Experimentally, TiTe2 (P-3m1) has a density of 6.26 g/cm³ (CdI2 type, X-ray diffraction). With rev-vdW-DF2, we obtain for 1T-TiTe2 (P-3m1) a mass per unit volume of 6.32 g/cc and a DOS(E_F) of 0.52 per eV per atom.
In the lab, YSb (Fm-3m) shows a density of 5.97 g/cm³ (298 K) and a cohesive energy of 911 kJ/mol, or 4.72 eV per atom (heats of formation). Calculations on rock-salt YSb (Fm-3m) with PBE yield a mass per unit volume of 5.86 g/cc, a decomposition energy ΔE_d (compound minus competing phases) of -227 meV per atom, an atomization energy per atom of 4.62 eV/atom and a DOS(E_F) of 0.141 per eV per atom.
With rev-vdW-DF2, we obtain for PtSnBr4Cl2 (P1) a theoretical bandgap energy of 1.1 eV.
In the lab, LaN (Fm-3m) shows a density of 6.73 g/cm³ (cubic, 298 K). With r²SCANh, we obtain for B1 LaN a theoretical lowest direct bandgap of 0.75 eV and a mass per unit volume of 6.82 g/cc.